Within detailed balance with unit sticking on r2SCAN+rVV10//rev-vdW-DF2, Si3H8 on (010)-oriented ScSi with a mixed Sc/Si terminating layer (crystal axes chosen so that c < a < b) (remark: the same calculation in rev-vdW-DF2 missed its lab check on binding energies; some starts fell apart, so it may be short-lived) is found to have a log10(k_d/s⁻¹) for desorption at 200 °C of -5.8, a log10(k_d/s⁻¹) for desorption at 300 °C of -1.4 and a log10(k_d/s⁻¹) for desorption at 400 °C of 1.8.
Within PBEsol, (Sc + V)-doped rutile TiO2 (8-f.u. cell, Ti sites substituted with 1 Sc and 1 V) (lowest arrangement found, stress-free, space group P1) (remark: not checked against measurements) is found to have a calculated band-gap energy of 1.8 eV.
Within HSE06 on r2SCAN+rVV10 geometries, polar orthorhombic (Pca21) ZrO2 with Sc on 6.25% of the cation sites and compensating vacancies on 1.56% of the O sites ((001) film at +1% biaxial strain, one quasi-random Zr30Sc2O63 cell, uniform polarization reversal through the tetragonal structure) (remark: not checked against measurements) is found to have a ferroelectric switching energy barrier of 33.2 meV per formula unit.
Within r2SCAN, P at the Σ19 (116)[1-10] STGB in bcc Mo (substituting on the most compressed Mo site, one solute atom per 0.61 nm²) (remark: this method missed its lab check) is found to have an energy of the segregated solute minus that of the solute on a substitutional site in bulk Mo of -2.52 eV.
The band of the bend of GeH bonded to Ge and two Si (2 modes per cell) at the reacting site after the step NH3(g) → NH2* + H* (at the two atoms of one dimer (bare Ge and bare Ge)) on (001) face of silicon (2×1 structure, rest of the surface covered with H) (2.4 nm² cell) was studied in r2SCAN+rVV10 (remark: the product may have lower forms), where its harmonic band position averaged over modes with intensities as weights equals 563 1/cm and its harmonic vibrational frequency upon H-to-D isotopic substitution equals 402 1/cm.
Within one-shot HSE06 on r2SCAN+rVV10 orbitals and geometries, a free-standing HfO2 slab (parent phase: tetragonal P42/nmc, orientation: (110), cation layers: 4) (indexed on a 3.6 × 3.6 × 5.2 Å cell, in-plane lattice relaxed, with areas as cut, bare, held to its symmetry) (remark: not checked against measurements; keeps its phase only while its symmetry is held) is found to have a surface energy per unit area (mean of both faces) of 2.0 J/m^2 and an energy with respect to the bulk monoclinic (P21/c) phase of 977.2 meV per cation.
amorphous InGaZnO4 (defect-free, quenched sample 7) was studied in HSE06 ΔSCF on r2SCAN geometries (remark: such values missed their lab check; a learned potential made the glass), where its change in the mean O 1s − In 3d binding energy difference relative to crystalline In2O3 equals 0.11 eV, its change in the mean core-level separation E_b(O 1s) − E_b(Ga 2p) compared with the β-Ga2O3 crystal equals -0.19 eV and its change in the mean O 1s − Zn 2p binding energy difference relative to crystalline ZnO equals -0.21 eV.
tetragonal (P42/nmc) Hf0.5Zr0.5O2 with Gd on 6.25% of the cation sites and compensating vacancies on 1.56% of the O sites (clamped to the polar phase's (111) plane at +2% biaxial strain, in its own lowest orientation, one quasi-random Hf15Zr15Gd2O63 cell) was studied in r2SCAN (remark: the same calculation in r2SCAN+rVV10 missed its lab check; the tetragonal cell is distorted, and is tetragonal only on average), where its ΔE vs. polar Pca21 film equals 6.6 meV per formula unit.
Pca2₁ ZrO2 with 6.25% Si on the cation sites ((111) film at 0% biaxial strain, one quasi-random Zr30Si2O64 cell, uniform polarization reversal with oxygen crossing the cation planes, through Pbcm) was studied in HSE06 on r2SCAN+rVV10 geometries, where its calculated band-gap energy (at the transition state) equals 5.4 eV.
the Br–Mo pair (neutral atoms, isolated) (lowest electronic state found, relative to the separate atoms) was studied in scalar-relativistic ωB97M-V (remark: not checked against measurements), where its potential energy of interaction with the atoms 2.2 Å apart equals -2.874 eV.
Within r2SCAN+rVV10, the reaction B(CH3)3(g) → B(CH3)2* + CH3* (dissociative adsorption; B(CH3)2 goes to the C atom and CH3 to the Si atom) at an atom of a step's edge and a top atom bonded to it (bare Si and bare C) on otherwise H-covered 4H-SiC(000-1) with bilayer steps (2.62 nm² cell) (remark: this method missed its lab check on barriers; no saddle was found; the barrier from the intact adsorbed state is unknown) is found to have a forward barrier from the beginning of the reaction path of 0.00 eV.
Within harmonic transition-state theory on r2SCAN+rVV10//rev-vdW-DF2, the reaction cyclo[CH2CH2CH2CHCHCH]* → chd* + H* on Si-terminated C54-TiSi2(111) (chd: 1,3-cyclohexadiene) (remark: the same calculation in rev-vdW-DF2 missed its lab check on barriers) is found to have a log10 k_fwd (s⁻¹) at 200 °C of 3.8, a log10 k_fwd (s⁻¹) at 300 °C of 5.5, a log10 k_fwd (s⁻¹) at 400 °C of 6.7 and a log10 of the reverse rate constant in s⁻¹ at 300 °C, per site at unit coverages of 9.1.